Simulation summary

Crystal	System	Functional	Remark	Result
Cu(111) (clean surface)	Sb atom (bonded to 3 Cl, and to Cu of the surface) of intact adsorbed SbCl3, adsorbed at an areal density of 1.14/nm²	PBEsol ΔSCF on r²SCAN+rVV10 geometries	its lab check passed, but had no case like this; its calibration, in a metal, may not carry over; at best metastable, as a reacted form is lower	Fermi-referenced Sb 3d5/2 XPS binding energy calibrated to a single measured peak 529.57 eV
gaseous antimony trihydride (SbH3)	Sb atom (bonded to 3 H), isolated molecule	RPBE ΔSCF on r²SCAN+rVV10 geometries	its lab check passed, but lacked some of these elements; its calibration, in a metal, may not carry over	Sb 3d5/2 BE (vs. E_vac, one-point calibration to experiment) 535.51 eV
gaseous triethoxoantimony (Sb(OEt)3)	Sb atom (bonded to 3 O), gas phase, single molecule	HSE06 ΔSCF on r²SCAN+rVV10 geometries	its lab check passed, but lacked some of these elements; its calibration, in a metal, may not carry over	Sb 3d5/2 BE (vs. E_vac, one-point calibration to experiment) 536.03 eV
gaseous tris(dimethylamido)antimony (Sb(NMe2)3)	Sb atom (bonded to 3 N), gas phase, single molecule	HSE06 ΔSCF on r²SCAN+rVV10 geometries	its lab check passed, but lacked some of these elements; its calibration, in a metal, may not carry over	Sb 3d5/2 BE (vs. E_vac, one-point calibration to experiment) 534.80 eV